Pt2 Rh1 in P3̄m1, trigonal, +2.25% biaxial strain in the (0001) plane, other dimensions held by revPBE -> electronic DOS in a window of about ±0.2 eV centered on the Fermi energy 2.001 states/eV per atom, mean magnitude of the group velocity on the Fermi surface 3.365 10⁵ m/s
BaTi2NbO6 in R32, at 6 GPa by PBEsol -> electronic DOS in a window of about ±0.2 eV centered on the Fermi energy 0.807 states/eV per atom
ZrBr3 in P63/mcm, +0.8% biaxial strain in the (11-20) plane by r2SCAN+D3(BJ) (remark: doubtful) -> electronic DOS in a window of about ±0.2 eV centered on the Fermi energy 0.311 states/eV per atom
B2 Fe3 Pd1 in Fmm2, orthorhombic by PBE -> electronic DOS in a window of about ±0.2 eV centered on the Fermi energy 0.503 states/eV per atom, spin polarization near the Fermi level -20.34 %, maximum site-projected spin moment 2.358 μ_B
Ruddlesden-Popper Ba₂RuO₄, +2% uniaxial strain along [100] by PBE -> electronic DOS in a window of about ±0.2 eV centered on the Fermi energy 0.559 states/eV per atom, E_strained − E_unstrained 1.516 meV atom⁻¹, uniaxial normal stress (compression negative) 1.826 GPa
Cu2PbSiO6 in R3 by PBEsol -> electronic DOS in a window of about ±0.2 eV centered on the Fermi energy 0.509 states/eV per atom, spin polarization near the Fermi level -97.13 %, maximum site-projected spin moment 0.631 μ_B
Ge3 Sn4 Ta1 in P3m1, trigonal by AM05 -> electronic DOS in a window of about ±0.2 eV centered on the Fermi energy 0.606 states/eV per atom
Ge1 Si1 Ta1 in I4mm, tetragonal by r2SCAN -> electronic DOS in a window of about ±0.2 eV centered on the Fermi energy 0.260 states/eV per atom
Fe1 Ni6 Pd1 in P4/mmm, tetragonal by LDA -> electronic DOS in a window of about ±0.2 eV centered on the Fermi energy 1.196 states/eV per atom, spin polarization near the Fermi level -66.77 %, maximum site-projected spin moment 2.802 μ_B
Al1 Fe1 O6 Y2 in P4/mmm, tetragonal, at 12 GPa by PBE+U -> electronic DOS in a window of about ±0.2 eV centered on the Fermi energy 0.043 states/eV per atom, spin polarization near the Fermi level -8.09 %, maximum site-projected spin moment 4.244 μ_B
Ba1 Ca1 Fe2 O6 in P4/mmm, tetragonal, spins alternating (001) planes by PBEsol (remark: doubtful) -> electronic DOS in a window of about ±0.2 eV centered on the Fermi energy 0.253 states/eV per atom
C2 Ta1 Ti1 in R3̄m, rhombohedral, +3% biaxial strain in the (0001) plane by PBE -> electronic DOS in a window of about ±0.2 eV centered on the Fermi energy 0.305 states/eV per atom, mean magnitude of the group velocity on the Fermi surface 6.370 10⁵ m/s
WMoIrPt in Pmm2, +1% uniaxial strain along [001] by PBE -> electronic DOS in a window of about ±0.2 eV centered on the Fermi energy 0.522 states/eV per atom, mean magnitude of the group velocity on the Fermi surface 5.221 10⁵ m/s, E_strained − E_unstrained 2.226 meV atom⁻¹, uniaxial normal stress (compression negative) 4.435 GPa
Al1 In1 P1 Sb1 in R3m, rhombohedral, +1.5% biaxial strain in the (0001) plane by PBE -> electronic DOS in a window of about ±0.2 eV centered on the Fermi energy 0.060 states/eV per atom, E_strained − E_unstrained 3.590 meV atom⁻¹, avg. in-plane stress (+ = tension) 1.502 GPa
Bi1 Ga2 P1 in R3m, rhombohedral, -3% uniaxial strain along [0001], other dimensions held by PBE -> electronic DOS in a window of about ±0.2 eV centered on the Fermi energy 0.142 states/eV per atom, E_strained − E_unstrained 7.806 meV atom⁻¹, uniaxial normal stress (compression negative) -3.062 GPa
Ag3 In3 Mg2 in P6̄m2, hexagonal, -2.4% biaxial strain in the (0001) plane by PBEsol -> electronic DOS in a window of about ±0.2 eV centered on the Fermi energy 0.288 states/eV per atom